Computed values

C₂HgN₂Se₂ in C2/m, under 1 GPa pressure; B1WC; calculated band gap: 2.83 eV
Y₆AsBi₃Sb₂ in C2; DFT-r2SCAN; calculated band gap: 0.00 eV
Al₄ZrGeS₁₀ in Amm2, (100)-plane biaxial strain: +0.5%; DFT-HSE06; calculated band gap: 1.44 eV
BeAl₂P₂ in P6₃/mmc; DFT-HSE06; calculated band gap: 0.00 eV
Be₄ZnTe₅ in R3̄m; DFT-HSE06; calculated band gap: 0.00 eV
Cs₂Ag₂HfS₄ in C222, fixed Cs₂Na₂HfS₄ cell; DFT-HSE06; calculated band gap: 2.71 eV
MnGeSe₄ in C2/m, fixed MnGeS₄ cell; MS0; calculated band gap: 0.00 eV
NiCrSb₂ in P6₃/mmc; DFT-HSE06 (remark: not the ground state); calculated band gap: 0.00 eV